Calculated properties

## bilayer of WSiGeN4 (N-Si-N-W-N-Ge-N from the bottom) with its upper layer shifted 1/6 of the cell's long diagonal from AbBcBbA AbBcBbA stacking, sites lettered from the bottom, anions in capitals, AbBcBbA BcCaCcB is at 1/3
r2SCAN+rVV10 results
remark: not checked against measurements
energy vs. the AbBcBbA BcCaCcB stacking: 41.63 meV per unit cell
spacing of the atomic planes bounding the van der Waals gap: 3.201 Å
electrostatic potential step Δφ across the slab (vacuum above minus below): -976.9 mV